First-principles data

* alpha-quartz GeO2 [P3121]: GGA-PBE total-energy difference E − E_P3221 0.00 meV/atom
* Se [Pm$\bar{3}$m, #221]: DFT-LDA (remark: doubtful: it includes the strain energy of another functional's geometry) total-energy difference E − E_P3221 71.43 meV/atom
* SiO2 [P6222]: PBE+D3(BJ) (remark: doubtful: it includes the strain energy of another functional's geometry) total-energy difference E − E_P3221 10.43 meV/atom